{"formula": "a-In-Ga-O (cation ratio In:Ga = 3:1)", "case": "Ga atom (bonded to 5 O; 3.61 Å from the defect) at an O vacancy (charge +2; the missing O was bonded to 3 In; nearest metals In at 2.4 Å, In at 2.6 Å, In at 2.8 Å, In at 2.8 Å and Ga at 2.9 Å)", "xc": "r²SCAN", "remark": "not checked against measurements; a learned potential made the glass; without the cell's charged background, about 0.2 eV higher per unit of positive charge; with the core hole its sign may differ", "initial-state Ga 1s core-level binding energy shift relative to the Ga average in the defect-free film [eV]": 0.09, "initial-state chemical shift of the Ga 1s XPS binding energy from the same atom's defect-free value [eV]": 0.02}